DFT results

According to r²SCAN+U+rVV10, BiCoGaO₄(O₂) in #62 (remark: the magnetic order is undecided) has a maximum local moment m_max of 0.27 Bohr magnetons, a magnetization of 0.11 T and an energy of the lowest non-ferromagnetic order relative to the ferromagnetic state of 0.0 meV per magnetic atom.